Task: estimate the r²SCAN result for Ta3O8 in Pmma, orthorhombic (ε_[010] = +0.75%, uniaxial).
Answer: first-shell O bond distance (max.) 2.119 angstrom and average strain perpendicular to the loading direction -0.083 %

Q: What does r²SCANh give for Ca2Lu3ScO8 in Cm, monoclinic?
A: The theoretical VBM–CBM gap is 4.32 eV.

In the lab, unstrained TiTe2 (P-3m1) shows a = 3.763, c = 6.529 Å and a density of 6.24 g/cm³.
Task: estimate the r²SCAN+D3(BJ) result for CdI2-type TiTe2 (ε_[11-20] = +1%, uniaxial).
Answer: lattice parameter a 3.780 angstrom, c lattice constant 6.537 angstrom, crystal density 6.184 g cm⁻³, nearest-neighbor distance averaged over all atoms 2.758 angstrom, minimum first-shell coordination distance d_min of Te 2.758 angstrom and first-shell Te bond distance (max.) 2.766 angstrom

Task: estimate the GGA-PBEsol result for Ba3CaW2O6F8 in P1, triclinic.
Answer: theoretical lowest direct bandgap 3.826 eV